Computed values

Calculations on P solute at the Σ19(116)[11̄0] symmetric tilt GB in bcc Mo (number of solute atoms per unit GB area = 1.63 nm⁻²) with r2SCAN (remark: this method missed its lab check) yield a minimum segregation energy over all sites, relative to the most stable bulk Mo site (negative if bound) of -2.52 eV.